Calculated properties

The Be-Hf pair (Be_Al–Hf_Al) in AlN (aluminum nitride) (charge -1, spin 1/2, about C1 symmetry, nucleus: Al with 4 N at 1.87 to 1.90 Å, 5.36 Å from the atom with the most spin) was studied in r2SCAN on HSE06 geometries (remark: the isotropic part lacks core polarization), where its isotropic ²⁷Al hyperfine coupling a equals 21.0 MHz and its axial ²⁷Al hyperfine coupling b (A∥ = a + 2b) equals 0.98 MHz.
Within PBEsol on HSE06 geometries, the C-Zr pair (C_O–Zr_Al) in α-Al2O3 (charge 0, spin 1/2, about C1 symmetry, nucleus: Al with 6 O at 1.85 to 1.98 Å, 4.56 Å from the atom with the most spin) (remark: the isotropic part lacks core polarization) is found to have an isotropic ²⁷Al hyperfine coupling a of 8.43 MHz and an axial ²⁷Al hyperfine coupling b (A∥ = a + 2b) of 0.92 MHz.
The Al-F pair (Al_Hf–F_O) in ordered Hf0.5Zr0.5O2 [Pc] (polar orthorhombic phase, Hf and Zr in alternate (001) planes, charge +1, spin 1/2, on the O site with 2 Hf and 1 Zr at a mean 2.11 Å, about C1 symmetry, nucleus: Al with 5 O at 1.84 to 1.96 Å, part of the defect, 1.96 Å from the atom with the most spin) was studied in DD-PBE0 on HSE06 geometries (remark: a lower, rearranged state exists; the isotropic part lacks core polarization), where its isotropic ²⁷Al hyperfine coupling a equals -24.0 MHz and its axial ²⁷Al hyperfine coupling b (A∥ = a + 2b) equals 0.93 MHz.